At the rev-vdW-DF2 level, CHOH adsorbed on Ru(0001) precovered with 5.9 CH3 per nm² (1.02 nm² cell) (remark: an adsorbed state may be short-lived) shows a nearest surface Ru distance from adsorbate C of 2.04 Å, a nearest surface Ru distance from adsorbate O of 2.23 Å, a C–H bond length in the adsorbate of 1.11 Å, a C–O bond length in the adsorbate of 1.48 Å and an O–H bond length in the adsorbate of 0.98 Å.